Calculated properties

Compound  Space group  System  Method  Remark  Result
Ti(CH3)Cl2(ads) → Ti(CH3)Cl(ads) + Cl(ads) on TiN(100) with mixed N/Ti termination  -  -  RPBE//rev-vdW-DF2  this method puts whole depositions too far uphill  ΔE_rxn (species adsorbed separately) 0.58 eV
amorphous In-Ga mixed oxide with a molar In-to-Ga ratio of 1:1  -  O atom (bonded to 1 In and 2 Ga; 3.71 Å from the defect) at an O vacancy holding one H (charge +1; as H on metal; the missing O was bonded to 1 In and 2 Ga; nearest metals Ga at 1.9 Å, In at 2.2 Å, Ga at 2.4 Å, Ga at 2.9 Å and Ga at 3.5 Å)  HSE06 on r2SCAN geometries  such values missed their lab check; a learned potential made the glass  oxygen-17 quadrupolar coupling C_Q 4.54 MHz
SnSSe (S-Sn-Se from the bottom) on SnS2 bilayer in AbC AbC stacking  -  stacking sequence read from the bottom up, capital letters denote anions, lattice-matched by strain  rev-vdW-DF2  not checked against measurements  Δφ (electrostatic potential in vacuum, above minus below) 330.9 mV; interlayer shear mode frequency in the rigid-layer approximation 21.7 cm-1; rigid-layer breathing mode frequency 30.6 cm-1
Sn-doped Σ5 (310)[001] symmetric tilt grain boundary in fcc Ir  -  substitutional at Ir site, 1.07 solute atoms/nm²  PBEsol + Landauer transport  the same calculation in r2SCAN missed its lab check on pure metals' clean boundaries; may not be converged  change in specific resistance relative to the clean grain boundary 0.005 fΩ m²; resistance–area product (RA) 0.789 fΩ m²; mean electron reflection probability 61.9 %; area-normalised Landauer conductance, G/A 0.7844 ×10¹⁵ S/m²
hydroxylated α-Al2O3(0001) with 5.1 μ1-OH and 5.1 μ-OH per nm²  -  etch step *Al + *OH + HI(g) → *Al-I + H2O(g) (HI turning OH into H2O), simulation box with 1.37 nm² in-plane area  HSE06-D3(BJ)//r2SCAN+rVV10  the saddle covers only a later part of the step; the saddle may be that of another motion  calculated electronic band gap of the thin slab in the transition structure, with surface states included 5.04 eV
amorphous In-Ga mixed oxide with a molar In-to-Ga ratio of 3:1  -  18 Ga atoms, pristine structure from quench run 8  r²SCAN  such values missed their lab check; a learned potential made the glass  ⁷¹Ga C_Q magnitude averaged over all sites 18.3 MHz; mean absolute value of C_Q (eQV_zz/h) for ⁷¹Ga in the 8 GaO4 units 20.6 MHz; mean absolute value of C_Q (eQV_zz/h) for ⁷¹Ga in the 9 GaO5 units 16.0 MHz
HfO2  Pca21  Ta on Hf's site next to interstitial H, charge -2, C1 symmetry, local vibrational mode: the 2nd highest of 3  RPBE at r2SCAN's lattice  -  harmonic frequency 1307 cm-1
InAs (F-43m) with Zr on 3.12% of the In sites (5.6×10²⁰ cm⁻³)  -  periodic array of neutral dopants, at the undoped r2SCAN+rVV10 lattice, site symmetry 222, no spin-orbit coupling  TASK on r2SCAN geometries  not checked against measurements; another form is close in energy, and other methods may prefer it; one dopant per cell can't show mixed charge states; dopant states pin the Fermi level, so the carrier count is an estimate  number of free electrons per dopant atom 0.05
vapor-phase ligand metathesis of Mo(CH2CHCH2)4 with BH3 giving MoH(CH2CHCH2)3 and BH2CH2CHCH2  -  -  ωB97X-D3(BJ)  -  length of the new molybdenum–hydrogen bond in the first reaction product 1.68 Å; Mayer bond order of the first product's new molybdenum–hydrogen bond 0.90; q_Mo (Hirshfeld, product 1) 0.49 e; length of the new boron–carbon bond in the second reaction product 1.57 Å; Mayer bond order of the new B-C bond in the second product 1.07; Hirshfeld charge on B in the second product 0.10 e
gas-phase dissociative attachment (e + Pt(C2H4)(CO)2 → CO + Pt(C2H4)(CO)⁻)  -  -  CCSD(T)//ωB97X-D3(BJ)  not checked against measurements  thermodynamic threshold energy at 0 K 0.53 eV
the aqueous cleavage of the Si-O bond of Si(OH)F2-OSi(OH)3 (a cluster model of SiO2) by OH⁻ with N(CH3)4⁺  -  3 further explicit waters, etchant at 1 mol/L, its parts already together, associative path  LC-ωPBE-D3(BJ)/SMD//B3LYP-D4  this method missed its lab check; the change with temperature is unreliable  log10 of the pseudo-first-order Eyring rate constant per bond in s⁻¹ at 80 °C and 1 mol/L preassociated etchant 1.6
atomic Cl adsorbed on Si-terminated NiSi2(111) precovered with 5.2 CH3 per nm²  -  1.15 nm² cell  rev-vdW-DF2  -  smallest bond length between Cl of the adsorbate and Si of the surface 2.15 Å
interstitial B in a stack of amorphous Al2O3 between TiN(001) electrodes with 5.2 extra O per nm²  -  at interface 1, 2.5 Å away from the last atomic plane of the electrode, 8.6×10¹³ cm⁻²  r²SCAN  one site in one model  defect-induced gain in Bader electrons of the electrode 1.03; shortest interatomic distance from the B atom to a bonded neighbor, O 1.350 Å; Bader partial charge of B 2.43 e
wurtzite AlN  P6_3mc, No. 186  nearest-neighbor Hf_Al–Zn_Al pair, charge 0, atom: Zn with 4 N at 2.01 to 2.06 Å, part of the defect  r²SCAN  -  net Bader charge on Zn in the ground state 1.08 e
the reaction Si2H6* + Br* → SiH3SiH2* + HBr* on Si-terminated NbSi2(10-12) precovered with 6.5 Br per nm²  -  1.53 nm² cell  optB88-vdW//rev-vdW-DF2  the same calculation in rev-vdW-DF2 missed its lab check on clean surfaces' barriers; the barrier may be too high, as the path starts above the reactants' lowest state; the surface itself rearranges; the layer rearranges into a higher form than its reference, and a lower one may exist; it binds differently on the clean surface; the clean surface's value is doubtful  transition-state energy relative to that on the clean surface, both referenced to the gas phase 1.90 eV
sinoite (Si2N2O)  -  nearest-neighbor C_N–C_N pair, charge -1, spin 1/2, about C1 symmetry, nucleus: Si with 1 O at 1.64 Å, 2 N at 1.74 to 1.75 Å and 1 C at 1.76 Å, 4.47 Å from the atom with the most spin  HSE06  -  net unpaired spin inside the atomic Voronoi polyhedron 0.017 electrons; site-projected net spin of s character (PAW sphere) 0.002 electrons; p-orbital spin population in the atom's PAW sphere 0.005 electrons; d-orbital spin population in the atom's PAW sphere 0.005 electrons
methyl-terminated OSG (SiCOH) with Me/Si = 1.0 (Si22C22O33H66 cell)  -  reaction Si-O + CH3OH → Si-OCH3 + H-O of one molecule with one Si-O bond, for the bond with the lowest-energy transition state found  r2SCAN on r2SCAN+rVV10 geometries  barely checked against measurements; the glass is a bond-switching model; probably about 0.2 eV too low, to judge by coupled cluster on molecules  E_a (from the molecule's lowest state next to the bond) 1.53 eV
tetragonal ZrSiO4  I4_1/amd, No. 141  Cd_Zr center  r2SCAN with HSE06 band edges  a further charge may be stable  highest thermodynamically stable charge state 0.00 e; lowest thermodynamically stable charge state -2 e
one nitrogen atom introduced into the amorphous Ta4N structure  -  single-cell result, most stable binding site, local environment Ta 2.08, 2.09, 2.11, 2.14, 2.15 Å  r²SCAN  a learned potential made the glass  lowest of the three normal-mode frequencies of nitrogen in a rigid host 444 cm-1; median of the three nitrogen vibration frequencies in the frozen-host approximation 602 cm-1; frequency of the highest of three localized N vibrations with the host held fixed 638 cm-1
α-cristobalite SiO2(101) with 4.9 single silanols per nm²  -  band of the torsion of OH bonded to Hf (mixed with the bend of OH bonded to Hf and Si; one mode per cell) at the reacting site after the step O-HfCl2(OH)* + H2O → O-HfCl(OH)2* + HCl (earlier: HfCl4 binds at O-H and loses Cl as HCl, then H2O replaces the grafted group's Cl with OH, releasing HCl), 1.6 nm² cell  PBEsol  such values missed their lab check in r2SCAN+rVV10; the product may have lower forms; less sure, as it couples to atoms that were held  harmonic vibrational frequency 470 cm-1
defect complex of an oxygen vacancy and an added nitrogen atom near the a-Al2O3/a-In3GaZn2O8 heterointerface  -  at a depth of 2.6 Å in amorphous In3GaZn2O8 from interface 1  HISS  one site in one model; a metastable level in HSE06; the glass itself may hold the carrier; the defect moves or rebonds away from this site; includes a wider rearrangement of the stack; the same calculation in HSE06 missed its lab check  thermodynamic charge-state transition energy (+4/+3) measured from the valence band top of amorphous In3GaZn2O8 2.67 eV; thermodynamic charge-state transition energy (+3/+2) measured from the valence band top of amorphous In3GaZn2O8 2.86 eV
HfB2  P6/mmm  dissolved Ta, rich limits set by the pure elements or spontaneous vacancies, ignoring other compounds  r²SCAN  this method missed its lab check; may not be converged with the cell's size; this route is in doubt  Q (V_Hf mechanism, equilibrium, Hf-rich, from the most stable site) 11.61 eV; equilibrium activation energy Q for diffusion via Hf vacancies in the B-rich limit, measured from its lowest-energy site 8.40 eV
reaction Rh(acac)(cod)* → Rh(acac)* + cod* on Rh(111) precovered with 11.4 Al per nm²  -  1.57 nm² cell, acac: acetylacetonate, cod: 1,5-cyclooctadiene  r2SCAN+rVV10//rev-vdW-DF2  the same calculation in rev-vdW-DF2 missed its lab check on clean surfaces' barriers; the layer has a lower arrangement that the search missed; the barrier may be far too high, as the path may not begin at the reactant's lowest pose; the saddle has no imaginary mode on a rigid slab; the surface itself rearranges; the search may have missed a lower arrangement of the layer; the slab's lower magnetic state isn't used  transition-state energy relative to the gas-phase reactant -3.25 eV
Si(100)-(2×1), with one OH and one H on each dimer, and every OH on the same side of the row  -  N atom (in a molecule with no bond to the surface; bonded to H and 2 C) of intact adsorbed imidazole, coverage 0.85 per nm²  PBEsol ΔSCF on r2SCAN+rVV10 geometries  not checked against measurements; the surface is metastable, as it has a lower form  core-level N 1s binding-energy shift (relative to N bonded to H and 2 C in gaseous imidazole) -0.62 eV